- Sc3Te4 in Cmmm, Br substituting for Te (5-fold site), 1 in 16: PET-MAD-S 1.6 (machine-learned potential) substitutional energy 0.09 eV
- Pb3S2Se in P4/mmm, antimony-for-lead substitution (next to 5 S and 1 Se), 1 in 12: PET-OMAD-S (machine-learned potential) substitutional energy 0.98 eV
- AgInTe2 in I-42d, Hf substituting for Ag, 1 in 10: r2SCAN meta-GGA (remark: doubtful) substitutional energy 1.33 eV
- CoIrZrMg in F-43m, nickel-for-cobalt substitution, 1 in 8: DFT (PBEsol) (remark: doubtful: the cells may be in different spin or electronic states, so their differences needn't come from the stated change) substitutional energy -0.25 eV
- InPdCoHf in F-43m, copper-for-palladium substitution, 1 in 8: r2SCAN meta-GGA (remark: doubtful: it includes the strain energy of another functional's geometry) substitutional energy 1.26 eV
- V9Se8 in P1, bismuth-for-selenium substitution (site 2 of 8), 1 in 16: AM05 (remark: doubtful: it includes the strain energy of another functional's geometry) substitutional energy 2.41 eV
- Cd6S4SeTe in R3, indium-for-cadmium substitution (next to 3 S and 1 Se), 1 in 12: rMS-RPBEl substitutional energy 0.87 eV
- yavapaiite-type SrGeP2O8 in C2/m, tin-for-germanium substitution, 1 in 4: SevenNet-0 (machine-learned potential) substitutional energy -0.13 eV
- IrRu in Cm, platinum-for-ruthenium substitution (site 5 of 5), 1 in 15: DFT (PBEsol) substitutional energy 0.38 eV
- Cr3V in P4/mmm, niobium-for-vanadium substitution, 1 in 8: PET-OMat-S (machine-learned potential) substitutional energy 0.84 eV
- BeAg2SiTe4 in I-4, Sn substituting for Si, 1 in 4: DFT-LDA (remark: doubtful: it includes the strain energy of another functional's geometry) substitutional energy -0.15 eV
- SbSeCl in R-3m, lead-for-antimony substitution, 1 in 8: r2SCAN+D3(BJ) (remark: doubtful: a missing or small moment may come from starting with too little spin, or none) substitutional energy -0.26 eV
- ordered Ag3In0.5Al0.5 in R-3, lead-for-indium substitution, 1 in 4: MS0 (remark: doubtful: it includes the strain energy of another functional's geometry) substitutional energy 0.62 eV
- ordered In0.25Ga0.5Al0.25As in Pm, germanium-for-gallium substitution (site 2 of 2), 1 in 8: r2SCAN meta-GGA (remark: doubtful) substitutional energy 1.38 eV
- Pt2Ge in P31m, lead-for-platinum substitution (11-fold site), 1 in 18: r2SCAN meta-GGA substitutional energy 1.48 eV
- Sn2BiTaO6 in R3, Al substituting for Sn (site 2 of 2), 1 in 8: HSE06 hybrid DFT (remark: doubtful: it includes the strain energy of another functional's geometry) substitutional energy -0.92 eV
- moissanite-6H (silicon carbide), chromium-for-silicon substitution (site 3 of 3), 1 in 24: r2SCAN meta-GGA substitutional energy 2.43 eV
- tetragonal barium tungstate, silver-for-tungsten substitution, 1 in 8: r2SCAN meta-GGA substitutional energy 14.86 eV
- W3VN4 in Pmm2, molybdenum-for-tungsten substitution (site 1 of 3), 1 in 12: HSE06 hybrid DFT (remark: doubtful: the cell isn't fully relaxed) substitutional energy -0.54 eV
- ZnInGeN3 in P21, Al substituting for Ge, 1 in 6: DFT (PBEsol) substitutional energy -0.56 eV
- Pt2Nb in Immm, bismuth-for-niobium substitution, 1 in 9: r2SCAN+SOC (remark: doubtful: it includes the strain energy of another functional's geometry) substitutional energy 3.69 eV
- InFe7N2 in Fm-3m, gallium-for-indium substitution, 1 in 4: DFT (PBEsol) substitutional energy -1.28 eV
- Fr3HCl2 in P-3m1, cesium-for-francium substitution (next to 3 Cl and 3 H), 1 in 12: DFT (PBEsol) substitutional energy -0.17 eV
- HgCuAgSiS4 in I-4, chlorine-for-sulfur substitution, 1 in 16: HSE06 hybrid DFT (remark: doubtful: it includes the strain energy of another functional's geometry) substitutional energy 0.74 eV
- Ti3CAsN in P-3m1, oxygen-for-nitrogen substitution, 1 in 8: DFT (PBEsol) substitutional energy -1.11 eV
- GaBiO3 in Pmc2_1, magnesium-for-bismuth substitution, 1 in 6: DFT-LDA (remark: doubtful: it includes the strain energy of another functional's geometry) substitutional energy -0.92 eV
- AlGa3SiO8 in Cm, chlorine-for-oxygen substitution (site 2 of 8), 1 in 16: r2SCAN+D3(BJ) substitutional energy 6.20 eV
- Zn3HgCd3Te7 in R3m, vanadium-for-zinc substitution (site 1 of 3), 1 in 9: HSE06 hybrid DFT (remark: doubtful: it includes the strain energy of another functional's geometry) substitutional energy -0.01 eV
- SiO2 in C2/m, As substituting for O (site 8 of 8), 1 in 24: DFT (PBEsol) substitutional energy 6.31 eV
- AgAuLa2Mg4 in Amm2, tin-for-magnesium substitution (next to 2 Ag, 1 Au, 5 La and 4 Mg), 1 in 16: rev-vdW-DF2 (remark: doubtful: it includes the strain energy of another functional's geometry) substitutional energy -0.66 eV
- wurtz-stannite CdAg2SiS4, mercury-for-cadmium substitution, 1 in 4: DFT (PBEsol) substitutional energy 0.90 eV
- Cr5CuSe8 in I-4m2, cobalt-for-chromium substitution (4-fold site), 1 in 10: DFT-LDA (remark: doubtful: it includes the strain energy of another functional's geometry) substitutional energy 0.67 eV